Computed values

LDA gives ordered Sn₀.₅Si₀.₅BiTe₃ [P31m, No. 157] a calculated band gap of 0.24 eV. HSEsol gives AgAl₂CuSe₈Zn₄ [Cm, No. 8] a calculated band gap of 1.09 eV. r2SCAN predicts that the (010) face of Ag₂GaS₃ [Cc, No. 9] (slab thickness = 17.9 Å) has a calculated band gap of 0.00 eV. PBEsol+DMFT predicts that Cu₃Ni₂Y₂ [C2/m, No. 12] has a calculated band gap of 0.00 eV. HSE06 predicts that Mo₃PtS₄Te₄ [R3m, No. 160] has a calculated band gap of 0.00 eV. r2SCAN predicts that the (001) face of Ge₂PdY [Cmcm, No. 63] (slab thickness = 4.3 Å) has a calculated band gap of 0.00 eV. HSE06 gives a (0001) surface slab of BaPb₃ (~14 Å thick, outermost Pb replaced by Sn) a calculated band gap of 0.00 eV. HSE06 gives AgBa₂ [Pnma, No. 62] a calculated band gap of 0.00 eV. HSE06 gives a (110) surface slab of InY₂Zn (~8 Å thick, outermost In replaced by Ga) a calculated band gap of 0.00 eV. N12-SX gives the (100) face of AgBaNaSe₄Sn [I4̄, No. 82] (slab thickness = 7.4 Å) a calculated band gap of 2.57 eV. HSE06 predicts that the (112̄0) face of cobalt aluminide (CoAl) [P3m1, No. 156] (slab thickness = 5.3 Å) has a calculated band gap of 0.00 eV. Measurements on bulk CoAl (Pm-3m) find a band gap of 0 eV (metallic, no gap). r2SCAN+SOC gives TaNb2Ru5 [Pbam] a calculated band gap of 0.00 eV. HSE06 predicts that the (100) face of BCCoZr [P4/nmm, No. 129] (slab thickness = 10.1 Å) has a calculated band gap of 0.00 eV. HSE06 predicts that a (010) film of Mg2BN2Br (about 10 Å thick, with Ga for the outermost B) has a calculated band gap of 3.02 eV. rVV10 predicts that the (110) surface of MgYPdAg [F-43m] (21.6 Å film) has a calculated band gap of 0.00 eV. HSE12s gives the (110) face of La₂NiSn₄ [Amm2, No. 38] (slab thickness = 6.4 Å) a calculated band gap of 0.00 eV.